DFT results

| compound | system | method | remark | defect-induced initial-state O 1s core-level shift for one atom 5.7 Å from the defect center [eV] | defect-induced initial-state O 1s core-level shift for one atom 5.9 Å from the defect center [eV] |
|---|---|---|---|---|---|
| Si(001)–SiO2 interface | regular Si-Si bond with added 2 F (charge 0; 1.1 Å into the amorphous SiO2 from the interface; nearest its centre are Si at 1.2 Å, F at 1.4 Å and O at 1.5 Å) in a stack | PBEsol on HSE06 geometries | atoms' shifts narrowly missed their lab check; one small model of the interface; atoms move off their sites | -0.08 | -0.04 |